First-principles data

compound	space group	case	theory	remark	result
orthorhombic ordered InSe₀.₇₅S₀.₂₅	Pmm2	neutral S_Se center (site 3 of 3), 32-atom cell	rVV10	-	calculated ε(lowest unoccupied) − ε(highest occupied) 0.000 eV
trigonal GaAl₅N₄P₂	P3m1	neutral V_Al center (site 1 of 5), 36-atom cell	DFT (PBEsol)	-	calculated ε(lowest unoccupied) − ε(highest occupied) 0.000 eV
orthorhombic MgV₂O₅	Cmcm	-	DD-RSH-CAM	-	calculated ε(lowest unoccupied) − ε(highest occupied) 6.013 eV; largest local magnetic moment (spin contribution) 0.830 Bohr magnetons
rhombohedral Hg₂Zn₅S₆Te	R3m	F_S center (site 2 of 6), 1 in 18	r²SCAN+D3(BJ)-ATM	-	calculated ε(lowest unoccupied) − ε(highest occupied) 0.000 eV
chalcopyrite CdSnAs2	I-42d	Co substituting for Sn, 1 in 8	hybrid DFT (HSE06)	-	calculated ε(lowest unoccupied) − ε(highest occupied) 0.000 eV; total spin magnetic moment of the cell 1 Bohr magnetons; largest local magnetic moment (spin contribution) 1.997 Bohr magnetons
rhombohedral GeSi₁₃	R3	neutral Siᵢ center, 28-atom cell	optB88-vdW	-	calculated ε(lowest unoccupied) − ε(highest occupied) 0.000 eV
In8BiAs9	P1	close pair	hybrid DFT (HSE06)	-	calculated ε(lowest unoccupied) − ε(highest occupied) 0.000 eV
monoclinic InGa₇PSb₇	Cm	neutral V_Sb center (site 1 of 7), 32-atom cell	MS0	-	calculated ε(lowest unoccupied) − ε(highest occupied) 0.000 eV
orthorhombic ordered Si₀.₅Ge₀.₁₂₅Sn₀.₃₇₅	Amm2	neutral V_Ge center, 32-atom cell	mBEEF	-	calculated ε(lowest unoccupied) − ε(highest occupied) 0.000 eV
orthorhombic In₂Ga₄AlSb₇	Imm2	neutral In_Sb center (next to 1 Al and 3 Ga), 28-atom cell	hybrid DFT (HSE06)	doubtful: the moment doesn't fit the electron count, so bands are partly filled on this k-mesh	calculated ε(lowest unoccupied) − ε(highest occupied) 0.000 eV; total spin magnetic moment of the cell 1 Bohr magnetons; largest local magnetic moment (spin contribution) 0.099 Bohr magnetons
rhombohedral LiFeTi₂O₆	R3	neutral V_O center (site 1 of 2), 40-atom cell	hybrid DFT (HSE06)	not the ground state	calculated ε(lowest unoccupied) − ε(highest occupied) 1.535 eV; total spin magnetic moment of the cell 18 Bohr magnetons; largest local magnetic moment (spin contribution) 4.148 Bohr magnetons
tetragonal CuGa₄AlTe₈	P4̄2m	-	DFT (PBEsol)	-	calculated ε(lowest unoccupied) − ε(highest occupied) 0.159 eV
orthorhombic FeSeO₄	Pmn2₁	-	hybrid DFT (HSE06)	not the ground state	calculated ε(lowest unoccupied) − ε(highest occupied) 2.538 eV; largest local magnetic moment (spin contribution) 3.712 Bohr magnetons
MgVO3	Cmcm	-	PBE0-1/3	-	calculated ε(lowest unoccupied) − ε(highest occupied) 6.073 eV; largest local magnetic moment (spin contribution) 0.802 Bohr magnetons
rhombohedral Cd₅HgSSe₅	R3	Sb_Se center (site 2 of 3), 1 in 20	DFT (PBEsol)	-	calculated ε(lowest unoccupied) − ε(highest occupied) 0.000 eV
Cd4Zn2S5Te	P1	N substituting for S (site 5 of 5), 1 in 10	hybrid DFT (HSE06)	-	calculated ε(lowest unoccupied) − ε(highest occupied) 0.000 eV
rhombohedral CsCdN₃O₆	R3	neutral Hᵢ center, 33-atom cell	r²SCAN+D3(BJ)	-	calculated ε(lowest unoccupied) − ε(highest occupied) 1.053 eV
orthorhombic ordered Ge₀.₆₂₅Si₀.₃₇₅	Amm2	-	DFT (PBEsol)	-	calculated ε(lowest unoccupied) − ε(highest occupied) 0.167 eV
Ta2Nb5N7	P-6m2	-	OFR2	-	calculated ε(lowest unoccupied) − ε(highest occupied) 0.000 eV
monoclinic Hg₂B₂₃P₁₀As₁₀Sb₅	C2	far pair	r²SCAN+D3(BJ)	-	calculated ε(lowest unoccupied) − ε(highest occupied) 0.181 eV
triclinic BaSbH	P1	Si_Sb center (7-fold site), 1 in 12	AM05	-	calculated ε(lowest unoccupied) − ε(highest occupied) 0.000 eV
triclinic ZrBr₂I₂	P1̄	Ta_Zr center, 1 in 6	HSE06+D3(BJ)	-	calculated ε(lowest unoccupied) − ε(highest occupied) 1.478 eV; total spin magnetic moment of the cell 1 Bohr magnetons; largest local magnetic moment (spin contribution) 0.731 Bohr magnetons
rhombohedral Sr₄NiO₆	R3̄c	Se_O center, 4.17% Se	DFT (PBEsol)	-	calculated ε(lowest unoccupied) − ε(highest occupied) 0.854 eV
cubic Pb₂AlTaO₆	Fm3̄m	neutral V_Pb center, 30-atom cell	CAM-B3LYP	-	calculated ε(lowest unoccupied) − ε(highest occupied) 4.410 eV
orthorhombic ordered Sn₀.₅Ge₀.₅O₂	Cmmm	Al_Sn center, 12.5% Al	hybrid DFT (HSE06)	-	calculated ε(lowest unoccupied) − ε(highest occupied) 0.000 eV
orthorhombic ordered CdS₀.₄Te₀.₆	Imm2	neutral V_Cd center (next to 4 Te), 30-atom cell	DFT (LDA)	-	calculated ε(lowest unoccupied) − ε(highest occupied) 0.000 eV
CrHfCN	Cm	neutral N vacancy, 32-atom cell	mBEEF	doubtful: the moment doesn't fit the electron count, so bands are partly filled on this k-mesh	calculated ε(lowest unoccupied) − ε(highest occupied) 0.000 eV
YAlO3	Pnma	Pd substituting for Al, 1 in 8	HISS	-	calculated ε(lowest unoccupied) − ε(highest occupied) 3.324 eV; total spin magnetic moment of the cell 1 Bohr magnetons; largest local magnetic moment (spin contribution) 0.645 Bohr magnetons
Zr₂TiS₃Se₃	-	Sn_Zr center (next to 3 S and 3 Se) in a sheet, 1 in 6	GFN1-xTB (tight binding)	-	calculated ε(lowest unoccupied) − ε(highest occupied) 0.165 eV
CdCN2	R-3m	V substituting for Cd, 12.5% V	DFT (r2SCAN)	-	calculated ε(lowest unoccupied) − ε(highest occupied) 1.002 eV
orthorhombic MgB₄	Pnma	Au_B center (6-fold site), 1 in 32	HSE03	doubtful: the k-mesh, or the interpolation on it, may be too coarse	calculated ε(lowest unoccupied) − ε(highest occupied) 0.000 eV
GeSSe	-	As_Se center in a sheet, 8.33% As	hybrid DFT (HSE06)	-	calculated ε(lowest unoccupied) − ε(highest occupied) 0.000 eV